Formula & Symmetry & Case & Functional & Result \\
\hline
CaTiF6 & Fm-3m & (001) surface, 12.3 Å film & HSE06 & calculated band gap 6.8 eV \\
rhombohedral perovskite BiAlO$_{3}$ & - & - & r2SCAN & formation energy from the elements -2.3 eV per atom \\